{"formula": "ThAgAu2", "sg": "Pmmn", "xc": "DFT (r2SCAN)", "magnetic moment per atom [μB per atom]": 0.00}